Calculated properties

* AlBN2 (space group Amm2): r²SCAN+rVV10 (remark: doubtful: the cell and its end members may not have kept one structure) formation energy referenced to the P$\bar{6}$m2 phases of BN and AlN 214.6 meV atom⁻¹
* Al$_{5}$BN$_{6}$ (space group P$\bar{6}$2m, no. 189): r2SCAN (remark: doubtful: it includes the strain energy of another functional's geometry) formation energy referenced to the P$\bar{6}$m2 phases of BN and AlN 131.9 meV atom⁻¹
* Al$_{2}$BN$_{3}$ (space group Amm2, no. 38): rVV10 (remark: doubtful: the cell and its end members may not have kept one structure) formation energy referenced to the P$\bar{6}$m2 phases of BN and AlN 109.6 meV atom⁻¹